When near-interface As_Ga in the Al2O3/As-terminated In0.5Ga0.5As(001) system (5.4 Å into the In0.5Ga0.5As from interface 2, the lower As-terminated (001) face of In0.5Ga0.5As against Al2O3, at a site bonded to 4 As) is calculated with DFT (r2SCAN) (remark: one site in one model; the same calculation in HSE06 missed its lab check), the spacing of the (q/q−1) and (q+1/q) charge transition levels, U_eff = ε(q/q−1) − ε(q+1/q), at q = +1 is 0.28 eV and the spacing of the (q/q−1) and (q+1/q) charge transition levels, U_eff = ε(q/q−1) − ε(q+1/q), at q = 0 is 0.81 eV.

We ran TASK on Zn on Al's site near the interface of amorphous Al2O3 on amorphous InGaZnO4 (5.0 Å into the amorphous Al2O3 from interface 1, at a site bonded to 5 O) (remark: one site in one model; not converged with the cell's size; the same calculation in HSE06 missed its lab check) and found that its spacing of the (q/q−1) and (q+1/q) charge transition levels, U_eff = ε(q/q−1) − ε(q+1/q), at q = 0 is 0.82 eV.

When the O interstitial near the SiO2/4H-SiC(1-100) interface (0.0 Å into the 4H-SiC from interface 2, bonded to 1 C + 1 Si at charge +1, bonded to 2 Si at charge -2) is calculated with HISS (remark: one site in one model; its rebonding leaves an atom further out short of a bond; its depth differs with its charge; the same calculation in HSE06 missed its lab check), the spacing of the (q/q−1) and (q+1/q) charge transition levels, U_eff = ε(q/q−1) − ε(q+1/q), at q = 0 is 3.54 eV.

We ran HISS on W_Hf near the a-HfO2/monolayer WS2 interface (2.3 Å into the amorphous HfO2 from interface 1, at a site bonded to 6 O) (remark: one site in one model; not converged with the cell's size; the same calculation in HSE06 missed its lab check) and found that its spacing of the (q/q−1) and (q+1/q) charge transition levels, U_eff = ε(q/q−1) − ε(q+1/q), at q = +1 is 0.53 eV.